Computed values

Within r²SCAN, ordered FeCu2Al0.5In3.5 [C2, no. 5] is found to have a cell volume per atom of 17.9 Å³/atom.
Within PBEsol, ordered CdS0.75Te0.25 [Cm, no. 8] is found to have a cell volume per atom of 26.9 Å³/atom.
IrNiCu2 [P4mm, no. 99] was studied in SevenNet-l3i5 (machine-learned potential), where its cell volume per atom equals 12.5 Å³/atom.
YSn2 [Fddd, no. 70] was studied in HISS, where its cell volume per atom equals 28.3 Å³/atom.
Within r²SCAN, ordered Ga0.5Al0.5P0.25Sb0.5As0.25 [Pmm2, no. 25] is found to have a cell volume per atom of 25.2 Å³/atom.
Within PBEsol, BaCaMgMoO6 [F-43m, no. 216] is found to have a cell volume per atom of 12.4 Å³/atom.
Within r²SCAN, Co2AgNi6Cu6 [Fmm2] is found to have a cell volume per atom of 11.4 Å³/atom.
Within PBEsol, B2Al8P2Sb7As [Pm, no. 6] is found to have a cell volume per atom of 24.5 Å³/atom.
Rb2CdCl2Br2 [I4/mmm, no. 139] was studied in HSE06, where its cell volume per atom equals 34.1 Å³/atom.
Within MS0, ordered AgInSe0.5Te1.5 [C2, no. 5] is found to have a cell volume per atom of 32.0 Å³/atom.
Ta3In [P4/mmm, no. 123] was studied in optB88-vdW, where its cell volume per atom equals 19.1 Å³/atom.
Within SevenNet-l3i5 (machine-learned potential), LaFeCoB2 [I-4m2, no. 119] is found to have a cell volume per atom of 13.7 Å³/atom.
Within r²SCAN, YNpSb2 [P4/mmm, no. 123] is found to have a cell volume per atom of 30.9 Å³/atom.
Zr4Pd2Bi3Sb3 [Fmm2, no. 42] was studied in PET-OMat-S (machine-learned potential), where its cell volume per atom equals 23.8 Å³/atom.
MgNi6As3P [P-6m2, no. 187] was studied in r²SCAN, where its cell volume per atom equals 12.9 Å³/atom.
Within PBEsol, Ca2AgCu4As3 [P-4m2] is found to have a cell volume per atom of 17.3 Å³/atom.